{"formula": "zircon-type HfSiO4", "case": "Hf vacancy defect neighboring an O vacancy defect, charge -2, atom: O with 2 Si at 1.65 to 1.76 Å and 1 Hf at 2.31 Å, 4.2 Å from the defect", "xc": "r2SCAN ΔSCF", "remark": "such values missed their lab check", "O 1s core-level shift relative to the perfect crystal [eV]": 0.97, "initial-state contribution to the O 1s core-level shift relative to the perfect crystal [eV]": 0.77, "screening contribution to the O 1s binding-energy shift with respect to the pristine crystal [eV]": 0.20}
{"formula": "pristine copper (111) substrate", "case": "O atom (in Cl3MoO; bonded to Mo) of the adsorbed product of the step MoOCl4 → MoOCl3* + Cl*, coverage = 1.14/nm2", "xc": "RPBE ΔSCF on r2SCAN+rVV10 geometries", "remark": "not checked against measurements; may be in another magnetic state; the product may have lower forms", "O 1s binding energy shift relative to O bonded to Mo in gas-phase MoOCl4 (work function of the adsorbate-free surface added) [eV]": -4.32}
{"formula": "InGaZnO4 (amorphous)", "case": "O atom (of a hydroxyl; neighbours Ga at 2.11 Å (which has 5 O), Zn at 2.11 Å (6 O), In at 2.19 Å (5 O); H at 0.969 Å; 0.97 Å from the defect) at interstitial H (charge +1; as a hydroxyl; nearest metals Ga at 2.6 Å, In at 2.6 Å, Zn at 2.6 Å, Zn at 2.9 Å and Ga at 3.2 Å)", "xc": "r2SCAN ΔSCF", "remark": "a learned potential made the glass; includes a lasting rearrangement of the glass; without the cell's charged background, about 0.2 eV higher per unit of positive charge", "ΔEB(O 1s) with respect to the pristine-film O average [eV]": 1.42}
{"formula": "cubic Y2O3", "case": "N on the O site, charge -1, atom: O with 4 Y at 2.22 to 2.36 Å, 3.0 Å from the defect", "xc": "r2SCAN ΔSCF", "remark": "such values missed their lab check", "O 1s core-level shift relative to the perfect crystal [eV]": -0.39, "initial-state contribution to the O 1s core-level shift relative to the perfect crystal [eV]": -0.36, "screening contribution to the O 1s binding-energy shift with respect to the pristine crystal [eV]": -0.03}
{"formula": "(111) face of silicon whose topmost atoms each carry a single hydrogen atom", "case": "O atom (in Cl2HMoO2; bonded to Mo, and to 2 Si of the surface) of reacted MoO2Cl2 (split into Cl2MoO (on H and Si) and O (on Si)), coverage = 0.87/nm2", "xc": "PBEsol ΔSCF on r2SCAN+rVV10 geometries", "remark": "not checked against measurements; other products may be lower", "chemical shift ΔEb of the oxygen 1s binding energy relative to oxygen bonded to molybdenum in MoO2Cl2 vapour [eV]": -1.85}
{"formula": "bare (0001) surface of α-Al2O3", "case": "O atom (bonded to C, and to Al of the surface; one of 2 alike) of intact adsorbed CO2, coverage = 0.73/nm2", "xc": "HSE06 ΔSCF on r2SCAN+rVV10 geometries", "remark": "not checked against measurements", "chemical shift ΔEb of the oxygen 1s binding energy relative to oxygen bonded to carbon in CO2 vapour [eV]": -3.25}
{"formula": "amorphous InGaZnO_x (In/Ga/Zn molar ratio 4/2/3)", "case": "O atom (neighbours Ga at 1.92 Å (which has 3 O), Ga at 1.92 Å (4 O), Zn at 1.99 Å (4 O), In at 2.36 Å (6 O); 2.85 Å from the defect) at an O vacancy holding one H (charge -1; as H on metal; the missing O was bonded to 1 In, 1 Ga and 2 Zn; nearest metals Ga at 1.7 Å, Zn at 2.1 Å, In at 2.5 Å, Zn at 2.9 Å and Zn at 3.5 Å)", "xc": "r2SCAN ΔSCF", "remark": "not checked against measurements; a learned potential made the glass; it may ionize in a larger cell; metals trap two of the electrons, and in HSE06 such forms are almost never as stable as charge +1; without the cell's charged background, about 0.2 eV higher per unit of positive charge", "ΔEB(O 1s) with respect to the pristine-film O average [eV]": 0.60}
{"formula": "Al2SiO5 on (0001) GaN", "case": "O atom (bonded to 3 Al at 1.76 to 1.95 Å; 2.7 Å into the amorphous Al2SiO5 from the interface at the Ga face (0001) of GaN) in a stack", "xc": "HSE06 ΔSCF", "remark": "atoms' shifts narrowly missed their lab check; one small model of the interface", "core-level shift (CLS) of O 1s from its mean binding energy at interior sites of the amorphous Al2SiO5 [eV]": -1.13}
{"formula": "4H-SiC", "case": "C-on-Si antisite neighboring interstitial O, 4H polytype, charge 0, on the Si site with 4 C at 1.88 to 1.89 Å and the C site with 4 Si at 1.88 to 1.90 Å, atom: O with 1 C at 1.42 Å and 2 Si at 1.61 to 1.96 Å, part of the defect", "xc": "r2SCAN ΔSCF", "remark": "such values missed their lab check", "O 1s XPS chemical shift vs. O on the C site (q = +2) [eV]": -2.07, "initial-state component of the O 1s XPS chemical shift, referenced to oxygen substituting for carbon in the +2 charge state [eV]": -2.90, "final-state screening term in ΔEB(O 1s) relative to O_C(q = +2) [eV]": 0.83}
{"formula": "ordered Hf0.5Zr0.5O2", "sg": "Pc, No. 7", "case": "N on the O site, polar orthorhombic phase, Hf and Zr in alternate (001) planes, charge +1, on the O site with 2 Hf at 2.04 to 2.13 Å and 1 Zr at 2.17 Å, atom: O with 1 N at 1.54 Å, 1 Hf at 2.03 Å and 1 Zr at 2.15 Å, 1.5 Å from the defect", "xc": "r2SCAN ΔSCF", "remark": "such values missed their lab check", "O 1s core-level shift relative to the same site in the perfect crystal [eV]": 1.90, "ΔEB(O 1s) relative to the perfect-crystal O site average [eV]": 1.68, "O 1s initial-state CLS vs. the equivalent site in defect-free bulk [eV]": 1.98, "final-state term of the O 1s CLS (referenced to the equivalent site in the defect-free bulk) [eV]": -0.08}
{"formula": "monoclinic HfO2", "sg": "P2_1/c, No. 14", "case": "Si on the Hf site neighboring interstitial N, charge +1, atom: O with 1 N at 1.42 Å and 2 Hf at 2.11 to 2.26 Å, 1.4 Å from the defect", "xc": "PBEsol ΔSCF on r2SCAN geometries", "remark": "such values missed their lab check", "O 1s core-level shift relative to the same site in the perfect crystal [eV]": 2.02, "ΔEB(O 1s) relative to the perfect-crystal O site average [eV]": 1.79}
{"formula": "MgO (magnesium oxide)", "sg": "Fm-3m, No. 225", "case": "Ge on the Mg site, charge +2, atom: O with 1 Ge at 1.94 Å and 5 Mg at 2.14 to 2.33 Å, 1.9 Å from the defect", "xc": "r2SCAN ΔSCF", "remark": "such values missed their lab check", "O 1s core-level shift relative to the perfect crystal [eV]": 1.55, "initial-state contribution to the O 1s core-level shift relative to the perfect crystal [eV]": 1.83, "screening contribution to the O 1s binding-energy shift with respect to the pristine crystal [eV]": -0.28}
{"formula": "a-ZrO2 between two TiN(001) contacts (5.2 extra O/nm²)", "case": "O atom (bonded to 2 Ti at 1.88 to 2.13 Å and 2 Zr at 2.31 to 2.68 Å; 1.8 Å into the amorphous ZrO2 from the electrode's outer plane) in a stack", "xc": "PBEsol ΔSCF on r2SCAN geometries", "remark": "atoms' shifts narrowly missed their lab check; one small model of the interface; the shift's zero is unsure by a few tenths of an eV", "ΔBE(O 1s) vs. the mean in amorphous ZrO2 at 3–5.5 Å from the metal [eV]": -0.59, "O 1s ΔBE (initial state only, vs. the a-ZrO2 average taken 3–5.5 Å from the metal) [eV]": 0.16, "final-state (relaxation) component of the O 1s chemical shift referenced to the mean peak position in amorphous ZrO2 at 3 to 5.5 Å from the metal [eV]": -0.75}
{"formula": "a-Si3N4 with 4.3 NH2/nm² and 4.3 NH/nm²", "case": "O atom (in O2; bonded to O, and to Si of the surface) of reacted O2 (split into O (on N) and O (on Si)), coverage = 0.86/nm2", "xc": "PBEsol ΔSCF on r2SCAN+rVV10 geometries", "remark": "not checked against measurements; one small patch, and a learned potential made the glass; the surface is metastable, as it has a lower form; other products may be lower; less sure, as electrons probably drifted into a level that the hole pulls down", "EB(O 1s) − EB(O 1s of O bonded to 2 H in gas-phase H2O) [eV]": -5.37}
{"formula": "distorted form of the adsorbate-free c-TaN(100) surface", "case": "O atom (in C3H5O2; bonded to C, and to Ta of the surface; one of 2 alike) of reacted EtCOOH (split into C3H5O2 (on Ta) and H (on Ta)), coverage = 0.65/nm2", "xc": "r2SCAN ΔSCF on r2SCAN+rVV10 geometries", "remark": "not checked against measurements; the thin slab distorts; the surface is metastable, as it has a lower form; the slab is probably too thin, so it may be 0.4 eV off; other products may be lower", "core-level O 1s binding-energy shift (relative to O bonded to C in gaseous EtCOOH, after adding the adsorbate-free surface's work function) [eV]": -2.26, "initial-state part of the O 1s shift (relative to O bonded to C in gaseous EtCOOH, after adding the adsorbate-free surface's work function) [eV]": 0.75, "final-state (screening) part of the O 1s shift (relative to O bonded to C in gaseous EtCOOH, after adding the adsorbate-free surface's work function) [eV]": -3.01}
{"formula": "Al2O3 on (001) germanium", "case": "O atom (bonded to 3 Al at 1.77 to 1.83 Å; 2.3 Å into the amorphous Al2O3 from the interface) in a stack", "xc": "HSE06 ΔSCF", "remark": "atoms' shifts narrowly missed their lab check; one small model of the interface", "core-level shift (CLS) of O 1s from its mean binding energy at interior sites of the amorphous Al2O3 [eV]": -0.25}
{"formula": "OH-terminated amorphous SiO2 (4.1 OH nm⁻²)", "case": "O atom (in a molecule with no bond to the surface; bonded to C; one of 2 alike) of intact adsorbed RuCpEt(CO)2, coverage = 0.69/nm2", "xc": "PBEsol ΔSCF on r2SCAN+rVV10 geometries", "remark": "not checked against measurements; one small patch, and a learned potential made the glass; the surface is metastable, as it has a lower form", "core-level O 1s binding-energy shift (relative to O bonded to C in gaseous RuCpEt(CO)2) [eV]": -0.61}
{"formula": "SiO2 on (110) silicon", "case": "O atom (bonded to 2 Si at 1.58 to 1.80 Å with an angle of 132°; 0.0 Å from the defect's centre; 5.8 Å into the amorphous SiO2 from the interface) at an O dangling bond (backed by one Si) (charge -1; 5.8 Å into the amorphous SiO2 from the interface) in a stack", "xc": "HSE06 ΔSCF", "remark": "atoms' shifts narrowly missed their lab check; one small model of the interface; atoms move off their sites", "O 1s chemical shift relative to the same atom in the absence of the defect [eV]": -2.84}
{"formula": "amorphous InGaZnO_x (In/Ga/Zn molar ratio 2/1/1)", "case": "O atom (neighbours Ga at 1.92 Å (which has 5 O), In at 2.02 Å (5 O), In at 2.03 Å (6 O); 3.75 Å from the defect) at an O vacancy (charge 0; the missing O was bonded to 2 In, 1 Ga and 1 Zn; nearest metals Zn at 1.4 Å, In at 2.3 Å, In at 2.4 Å, Ga at 2.4 Å and Zn at 3.5 Å)", "xc": "LAK ΔSCF on r2SCAN geometries", "remark": "not checked against measurements; a learned potential made the glass; it may ionize in a larger cell", "ΔEB(O 1s) with respect to the pristine-film O average [eV]": -0.49}
{"formula": "amorphous InGaZnO_x (In/Ga/Zn molar ratio 2/1/2)", "case": "O atom (neighbours Ga at 1.87 Å (which has 4 O), Zn at 2.07 Å (5 O), Zn at 2.10 Å (4 O), In at 2.36 Å (5 O); 3.22 Å from the defect) at an O vacancy holding two H (charge 0; as two H on metals; the missing O was bonded to 3 In and 1 Ga; nearest metals Ga at 1.9 Å, In at 2.3 Å, In at 2.6 Å, In at 2.6 Å and Ga at 3.3 Å)", "xc": "LAK ΔSCF on r2SCAN geometries", "remark": "not checked against measurements; a learned potential made the glass", "ΔEB(O 1s) with respect to the pristine-film O average [eV]": -0.12}
{"formula": "amorphous ternary oxide containing indium and zinc in a mole ratio of 1 to 3", "case": "O atom (neighbours Zn at 1.90 Å (which has 4 O), Zn at 1.93 Å (4 O), In at 2.08 Å (5 O); 2.77 Å from the defect) at an O vacancy holding two H (charge 0; as two H on metals; the missing O was bonded to 1 In and 3 Zn; nearest metals Zn at 1.9 Å, Zn at 2.1 Å, Zn at 2.2 Å, In at 2.3 Å and Zn at 3.0 Å)", "xc": "LAK ΔSCF on r2SCAN geometries", "remark": "not checked against measurements; a learned potential made the glass", "ΔEB(O 1s) with respect to the pristine-film O average [eV]": -0.32}
{"formula": "pristine tungsten (110) substrate", "case": "O atom (bonded to C and Hf, and to W of the surface; one of 3 alike) of intact adsorbed Hf(OMe)4, coverage = 0.88/nm2", "xc": "r2SCAN ΔSCF on r2SCAN+rVV10 geometries", "remark": "not checked against measurements", "core-level O 1s binding-energy shift (relative to O bonded to C and Hf in gaseous Hf(OMe)4, after adding the adsorbate-free surface's work function) [eV]": -0.30, "initial-state part of the O 1s shift (relative to O bonded to C and Hf in gaseous Hf(OMe)4, after adding the adsorbate-free surface's work function) [eV]": 2.26, "final-state (screening) part of the O 1s shift (relative to O bonded to C and Hf in gaseous Hf(OMe)4, after adding the adsorbate-free surface's work function) [eV]": -2.56}
{"formula": "amorphous Al2O3 on cubic bixbyite In2O3(001)", "case": "O atom (bonded to 3 Al at 1.78 to 1.92 Å; 2.0 Å into the amorphous Al2O3 from the interface) in a stack", "xc": "r2SCAN ΔSCF on HSE06 geometries", "remark": "atoms' shifts narrowly missed their lab check; one small model of the interface; includes this model's interface dipole", "core-level O 1s binding-energy shift (relative to the mean line inside the bixbyite In2O3) [eV]": 0.93}
{"formula": "a-Al2O3 between two TaN(001) contacts (4.8 extra O/nm²)", "case": "O atom (bonded to 3 Al at 1.74 to 1.84 Å; 4.3 Å into the amorphous Al2O3 from the electrode's outer plane) in a stack", "xc": "r2SCAN ΔSCF", "remark": "atoms' shifts narrowly missed their lab check; one small model of the interface; the stack has a lower, rebuilt form; the shift's zero is unsure by a few tenths of an eV", "ΔBE(O 1s) vs. the mean in amorphous Al2O3 at 3–5.5 Å from the metal [eV]": -0.64}